Calculated properties

DFT (PBE) predicts that cubic yttrium trialuminide in Fm3̄m has an atomic volume of 20.1 Å³/atom.

DFT-LDA gives CsTlBr3 in Fm-3m an atomic volume of 35.9 Å³/atom.

CHGNet 0.3.0 (machine-learned potential) gives tetragonal ScPb₂SbO₆ in P4/mmm (at 8 GPa) an atomic volume of 13.2 Å³/atom.

WC predicts that Ba2FeNbO6 in I4/mmm has an atomic volume of 13.2 Å³/atom.